## interstitial hydrogen in amorphous gallium zinc oxide (Ga:Zn = 1:2), q = +1, O–H group with O–Zn = 2.01, 2.04, 2.05 Å and H···O = 2.42 Å to the next O
DFT (r2SCAN) results
remark: a learned potential made the glass; this method's wavenumbers just missed their lab check
harmonic O-H stretch wavenumber: 3706 cm-1
O-H bond length: 0.969 Å
Bader charge of H: 0.59 e

## interstitial H in amorphous In-Ga-Zn oxide (In:Ga:Zn = 2:1:1), charge -1, as a hydroxyl whose O is bonded to Zn at 1.92 Å, In at 2.28 Å, In at 2.33 Å, with the next O 1.77 Å from H
DFT (r2SCAN) results
remark: a learned potential made the glass; this method's wavenumbers just missed their lab check
harmonic O-H stretch wavenumber: 3227 cm-1
O-H bond length: 0.991 Å
Bader charge of H: 0.62 e

## interstitial hydrogen in amorphous indium gallium oxide (In:Ga = 3:1), charge -1, hydroxyl configuration, O coordinated to Ga at 1.82 Å and In at 2.27 Å, second-nearest O to H at 1.74 Å
DFT (r2SCAN) results
remark: a learned potential made the glass; this method's wavenumbers just missed their lab check
harmonic O-H stretch wavenumber: 3125 cm-1
O-H bond length: 0.995 Å
Bader charge of H: 0.61 e

## interstitial H in amorphous In-Ga-Zn oxide (In:Ga:Zn = 5:1:6), charge +1, as a hydroxyl whose O is bonded to Zn at 2.04 Å, Zn at 2.22 Å, In at 2.52 Å, with the next O 2.2 Å from H
DFT (r2SCAN) results
remark: a learned potential made the glass; this method's wavenumbers just missed their lab check
harmonic O-H stretch wavenumber: 3670 cm-1
O-H bond length: 0.970 Å
Bader charge of H: 0.56 e

## H interstitial in 3:1:2 (In:Ga:Zn) amorphous In-Ga-Zn oxide, charge +1 (hydroxyl), O–Zn bond length 1.99 Å, O–In 2.21 and 2.45 Å, H to next O 2.27 Å
DFT (r2SCAN) results
remark: a learned potential made the glass; this method's wavenumbers just missed their lab check
harmonic O-H stretch wavenumber: 3699 cm-1
O-H bond length: 0.967 Å
Bader charge of H: 0.57 e

## interstitial H in amorphous InGaZnO4 of low density (5.53 g/cm³), charge +1, as a hydroxyl whose O is bonded to Ga at 1.87 Å, In at 2.22 Å, with the next O 1.93 Å from H
DFT (r2SCAN) results
remark: a learned potential made the glass; this method's wavenumbers just missed their lab check
harmonic O-H stretch wavenumber: 3448 cm-1
O-H bond length: 0.980 Å
Bader charge of H: 0.62 e

## interstitial H in amorphous In-Ga-Zn oxide (In:Ga:Zn = 1:1:4), charge -1, as a hydroxyl whose O is bonded to Ga at 1.92 Å, Zn at 2.11 Å, Zn at 2.19 Å, with the next O 1.9 Å from H
DFT (r2SCAN) results
remark: a learned potential made the glass; this method's wavenumbers just missed their lab check
harmonic O-H stretch wavenumber: 3315 cm-1
O-H bond length: 0.987 Å
Bader charge of H: 0.62 e

## H interstitial in 1:3:6 (In:Ga:Zn) amorphous In-Ga-Zn oxide, q = +1, O–H group with O–Zn = 1.94, 2.03, 2.07 Å and H···O = 1.54 Å to the next O
DFT (r2SCAN) results
remark: a learned potential made the glass; this method's wavenumbers just missed their lab check
harmonic O-H stretch wavenumber: 2658 cm-1
O-H bond length: 1.020 Å
Bader charge of H: 0.62 e

## H interstitial defect in amorphous Ga2O3, q = +1, O–H group with O–Ga = 1.91, 2.05, 2.30 Å and H···O = 1.94 Å to the next O
DFT (r2SCAN) results
remark: a learned potential made the glass; this method's wavenumbers just missed their lab check
harmonic O-H stretch wavenumber: 3543 cm-1
O-H bond length: 0.976 Å
Bader charge of H: 0.60 e

## interstitial H in amorphous In-Zn oxide (In:Zn = 1:5), charge -1, as a hydroxyl whose O is bonded to Zn at 2.00 Å, Zn at 2.01 Å, Zn at 2.02 Å, with the next O 1.52 Å from H
DFT (r2SCAN) results
remark: a learned potential made the glass; this method's wavenumbers just missed their lab check
harmonic O-H stretch wavenumber: 2602 cm-1
O-H bond length: 1.021 Å
Bader charge of H: 0.62 e

## interstitial hydrogen in amorphous gallium zinc oxide (Ga:Zn = 1:5), charge +1 (hydroxyl), O–Ga bond length 1.89 Å, O–Zn 2.00 and 2.09 Å, H to next O 1.54 Å
DFT (r2SCAN) results
remark: a learned potential made the glass; this method's wavenumbers just missed their lab check
harmonic O-H stretch wavenumber: 2660 cm-1
O-H bond length: 1.019 Å
Bader charge of H: 0.64 e

## H interstitial in 4:2:3 (In:Ga:Zn) amorphous In-Ga-Zn oxide, charge -1 (hydroxyl), O–Zn bond length 2.12 Å, O–In 2.24 and 2.31 Å, H to next O 1.6 Å
DFT (r2SCAN) results
remark: a learned potential made the glass; this method's wavenumbers just missed their lab check
harmonic O-H stretch wavenumber: 3040 cm-1
O-H bond length: 0.996 Å
Bader charge of H: 0.60 e

## H interstitial in 1:4:1 (In:Ga:Zn) amorphous In-Ga-Zn oxide, charge +1, hydroxyl configuration, O coordinated to Ga at 1.93 Å and In at 2.21 Å, second-nearest O to H at 2.26 Å
DFT (r2SCAN) results
remark: a learned potential made the glass; this method's wavenumbers just missed their lab check
harmonic O-H stretch wavenumber: 3597 cm-1
O-H bond length: 0.974 Å
Bader charge of H: 0.60 e

## interstitial hydrogen in amorphous indium gallium oxide (In:Ga = 1:5), q = +1, O–H group with O–Ga = 1.87, 1.89 Å and H···O = 1.72 Å to the next O
DFT (r2SCAN) results
remark: a learned potential made the glass; this method's wavenumbers just missed their lab check
harmonic O-H stretch wavenumber: 3222 cm-1
O-H bond length: 0.989 Å
Bader charge of H: 0.62 e

## interstitial hydrogen in amorphous indium zinc oxide (In:Zn = 1:3), charge -1, as a hydroxyl whose O is bonded to Zn at 2.04 Å, Zn at 2.10 Å, Zn at 2.15 Å, In at 2.63 Å, with the next O 1.76 Å from H
DFT (r2SCAN) results
remark: a learned potential made the glass; this method's wavenumbers just missed their lab check
harmonic O-H stretch wavenumber: 3281 cm-1
O-H bond length: 0.988 Å
Bader charge of H: 0.58 e

## H interstitial in 2:3:1 (In:Ga:Zn) amorphous In-Ga-Zn oxide, q = -1, O–H group with O–Ga = 1.89, 1.92 Å and H···O = 2.17 Å to the next O
DFT (r2SCAN) results
remark: a learned potential made the glass; this method's wavenumbers just missed their lab check
harmonic O-H stretch wavenumber: 3620 cm-1
O-H bond length: 0.972 Å
Bader charge of H: 0.63 e

## interstitial H in amorphous In-Ga-Sn oxide (In:Ga:Sn = 4:1:1), charge +1, as a hydroxyl whose O is bonded to Sn at 2.15 Å, In at 2.31 Å, In at 2.46 Å, with the next O 2.13 Å from H
DFT (r2SCAN) results
remark: a learned potential made the glass; this method's wavenumbers just missed their lab check
harmonic O-H stretch wavenumber: 3519 cm-1
O-H bond length: 0.978 Å
Bader charge of H: 0.60 e

## interstitial H in amorphous In-Ga-Sn-Zn oxide (In:Ga:Sn:Zn = 2:1:1:2), charge +1, as a hydroxyl whose O is bonded to Sn at 2.14 Å, In at 2.26 Å, Zn at 2.48 Å, with the next O 2.21 Å from H
DFT (r2SCAN) results
remark: a learned potential made the glass; this method's wavenumbers just missed their lab check
harmonic O-H stretch wavenumber: 3621 cm-1
O-H bond length: 0.974 Å
Bader charge of H: 0.59 e

## H interstitial in 1:2:1 (In:Ga:Zn) amorphous In-Ga-Zn oxide, -1 charge state, OH with O bonded to Ga×2 (2.05/2.20 Å) and In (2.40 Å), d(H···O) = 1.7 Å to the next O
DFT (r2SCAN) results
remark: a learned potential made the glass; this method's wavenumbers just missed their lab check
harmonic O-H stretch wavenumber: 3294 cm-1
O-H bond length: 0.984 Å
Bader charge of H: 0.59 e

## interstitial H in amorphous In-Zn oxide (In:Zn = 2:1), charge -1, as a hydroxyl whose O is bonded to Zn at 2.00 Å, Zn at 2.08 Å, In at 2.30 Å, with the next O 1.94 Å from H
DFT (r2SCAN) results
remark: a learned potential made the glass; this method's wavenumbers just missed their lab check
harmonic O-H stretch wavenumber: 3499 cm-1
O-H bond length: 0.976 Å
Bader charge of H: 0.57 e

## H interstitial in 2:1:2 (In:Ga:Zn) amorphous In-Ga-Zn oxide, +1 charge state, OH with O bonded to Zn×2 (1.96/2.01 Å) and In (2.28 Å), d(H···O) = 1.97 Å to the next O
DFT (r2SCAN) results
remark: a learned potential made the glass; this method's wavenumbers just missed their lab check
harmonic O-H stretch wavenumber: 3422 cm-1
O-H bond length: 0.981 Å
Bader charge of H: 0.61 e

## H interstitial defect in amorphous In2O3, q = +1, O–H group with O–In = 2.23, 2.28, 2.29 Å and H···O = 1.91 Å to the next O
DFT (r2SCAN) results
remark: a learned potential made the glass; this method's wavenumbers just missed their lab check
harmonic O-H stretch wavenumber: 3326 cm-1
O-H bond length: 0.986 Å
Bader charge of H: 0.62 e

## interstitial hydrogen in amorphous indium gallium oxide (In:Ga = 2:1), +1 charge state, OH with O bonded to Ga×2 (1.98/2.10 Å) and In (2.14 Å), d(H···O) = 1.66 Å to the next O
DFT (r2SCAN) results
remark: a learned potential made the glass; this method's wavenumbers just missed their lab check
harmonic O-H stretch wavenumber: 2915 cm-1
O-H bond length: 1.005 Å
Bader charge of H: 0.64 e

## H interstitial in 1:1:2 (In:Ga:Zn) amorphous In-Ga-Zn oxide, -1 charge state, hydroxyl O coordinated to Zn (1.95 Å), Ga (2.04 Å) and In (2.62 Å), H 1.94 Å from its second-nearest O
DFT (r2SCAN) results
remark: a learned potential made the glass; this method's wavenumbers just missed their lab check
harmonic O-H stretch wavenumber: 3422 cm-1
O-H bond length: 0.981 Å
Bader charge of H: 0.60 e

## H interstitial in 3:1:1 (In:Ga:Zn) amorphous In-Ga-Zn oxide, -1 charge state, OH with O bonded to Zn×2 (1.95/2.03 Å) and In (2.18 Å), d(H···O) = 2.01 Å to the next O
DFT (r2SCAN) results
remark: a learned potential made the glass; this method's wavenumbers just missed their lab check
harmonic O-H stretch wavenumber: 3667 cm-1
O-H bond length: 0.969 Å
Bader charge of H: 0.57 e

## interstitial H in amorphous In-Ga-Zn oxide (In:Ga:Zn = 1:3:2), charge +1, as a hydroxyl whose O is bonded to Zn at 2.08 Å, In at 2.27 Å, In at 2.32 Å, with the next O 2.12 Å from H
DFT (r2SCAN) results
remark: a learned potential made the glass; this method's wavenumbers just missed their lab check
harmonic O-H stretch wavenumber: 3654 cm-1
O-H bond length: 0.971 Å
Bader charge of H: 0.57 e

## H interstitial in 3:2:1 (In:Ga:Zn) amorphous In-Ga-Zn oxide, charge +1 (hydroxyl), O–Ga bond length 1.93 Å, O–In 2.33 and 2.60 Å, H to next O 2.23 Å
DFT (r2SCAN) results
remark: a learned potential made the glass; this method's wavenumbers just missed their lab check
harmonic O-H stretch wavenumber: 3623 cm-1
O-H bond length: 0.973 Å
Bader charge of H: 0.59 e

## interstitial H in amorphous Ga-Zn oxide (Ga:Zn = 5:1), charge +1, as a hydroxyl whose O is bonded to Ga at 2.08 Å, Ga at 2.10 Å, Ga at 2.14 Å, with the next O 2.28 Å from H
DFT (r2SCAN) results
remark: a learned potential made the glass; this method's wavenumbers just missed their lab check
harmonic O-H stretch wavenumber: 3665 cm-1
O-H bond length: 0.970 Å
Bader charge of H: 0.59 e

## interstitial hydrogen in amorphous indium tungsten oxide (In:W = 14:1), q = -1, O–H group with O–In = 2.19, 2.36, 2.38 Å and H···O = 2.3 Å to the next O
DFT (r2SCAN) results
remark: a learned potential made the glass; this method's wavenumbers just missed their lab check
harmonic O-H stretch wavenumber: 3691 cm-1
O-H bond length: 0.968 Å
Bader charge of H: 0.57 e

## interstitial hydrogen in amorphous gallium zinc oxide (Ga:Zn = 1:1), charge -1 (hydroxyl), O–Ga bond length 1.86 Å, O–Zn 2.16 and 2.20 Å, H to next O 1.48 Å
DFT (r2SCAN) results
remark: a learned potential made the glass; this method's wavenumbers just missed their lab check
harmonic O-H stretch wavenumber: 2208 cm-1
O-H bond length: 1.046 Å
Bader charge of H: 0.63 e

## interstitial hydrogen in amorphous gallium zinc oxide (Ga:Zn = 2:1), q = -1, O–H group with O–Ga = 1.85, 1.90 Å and H···O = 1.71 Å to the next O
DFT (r2SCAN) results
remark: a learned potential made the glass; this method's wavenumbers just missed their lab check
harmonic O-H stretch wavenumber: 3090 cm-1
O-H bond length: 0.997 Å
Bader charge of H: 0.64 e

## H interstitial in 2:2:1 (In:Ga:Zn) amorphous In-Ga-Zn oxide, charge -1 (hydroxyl), O–Zn bond length 1.93 Å, O–In 2.13 and 2.29 Å, H to next O 1.34 Å
DFT (r2SCAN) results
remark: a learned potential made the glass; this method's wavenumbers just missed their lab check
harmonic O-H stretch wavenumber: 2250 cm-1
O-H bond length: 1.044 Å
Bader charge of H: 0.64 e